When the Zr_Al–Si_Al complex in wurtzite AlN (P6₃mc, hexagonal) (charge 0, spin 1, about C1 symmetry, nucleus: Al with 4 N at 1.84 to 1.90 Å, 3.22 Å from the atom with the most spin) is calculated with HSE06 (remark: the isotropic part lacks core polarization), the isotropic ²⁷Al hyperfine coupling a is 11.3 MHz and the axial ²⁷Al hyperfine coupling b (A∥ = a + 2b) is 0.77 MHz.

When F on O's site next to Zn on Al's site in alpha-Al2O3 (R-3c) (charge -1, spin 1/2, about C1 symmetry, nucleus: Al with 6 O at 1.85 to 1.98 Å, 4.71 Å from the atom with the most spin) is calculated with PBEsol on HSE06 geometries (remark: this charge is never the stable one; the isotropic part lacks core polarization), the isotropic ²⁷Al hyperfine coupling a is 52.5 MHz and the axial ²⁷Al hyperfine coupling b (A∥ = a + 2b) is 1.37 MHz.